1. Al2AsBi in P-4m2: SevenNet-0+D3(BJ) (machine-learned potential) formation enthalpy -0.10 eV atom⁻¹